crystal	case	functional	remark	number of free holes per dopant atom
3C-SiC (F-43m) containing 1.5×10²¹ cm⁻³ of substitutional Be_Si (3.12% of the Si sublattice)	periodic array of neutral dopants, at the undoped r2SCAN lattice, site symmetry 3m, no spin-orbit coupling	LAK on r2SCAN geometries	not checked against measurements; another form is close in energy, and other methods may prefer it; one dopant per cell can't show mixed charge states	1
2H-MoS$_{2}$ (space group P63/mmc) doped with 2.3×10²¹ cm⁻³ zirconium occupying 12.5% of the molybdenum sites	bulk layered crystal, periodic array of neutral dopants, at the undoped r2SCAN+rVV10 lattice, no spin-orbit coupling	r2SCAN on r2SCAN+rVV10 geometries	not checked against measurements; one dopant per cell can't show mixed charge states	2
Ca-substituted InP (F-43m, In-site dopant fraction 6.25%, dopant concentration 1.2×10²¹ cm⁻³)	periodic array of neutral dopants, at the undoped r2SCAN+rVV10 lattice, no spin-orbit coupling	LAK on r2SCAN geometries	not checked against measurements	1
Ge (Fd-3m) with Zn on 3.12% of the Ge sites (1.4×10²¹ cm⁻³)	periodic array of neutral dopants, at the undoped r2SCAN lattice, no spin-orbit coupling, conduction band edge taken at L	r2SCAN	not checked against measurements	2